formula; symmetry; case; theory; remark; result
α-cristobalite SiO₂ (101) with silanol number α_OH = 4.9 nm⁻² (single silanols); -; "Mo atom (in Cl3HMo; bonded to H and 3 Cl, and to O of the surface) of the adsorbed product of the step O-MoCl4* + AlHMe2 → O-MoHCl3* + AlMe2Cl (earlier: MoCl5 binds at O-H and loses Cl as HCl), at a coverage of 0.61/nm²"; r²SCAN+rVV10; the product may have lower forms; "Mo-H bond distance 1.67 Å; shortest Mo–Cl bond length 2.26 Å; largest bonded Mo–Cl distance 2.34 Å; Mo–O bond length to the surface 1.79 Å; z coordinate relative to the highest non-hydrogen atom of the slab without adsorbate 1.4 Å"
CaF2; Fm-3m; interstitial Ti, with the pure elements as reservoirs; r²SCAN with HSE06 band edges; "a lower state may be missing; an unsure finite-size correction; not checked against measurements"; "defect formation enthalpy with the Fermi energy at midgap -0.20 eV; defect charge state q (E_F at midgap) 2 e"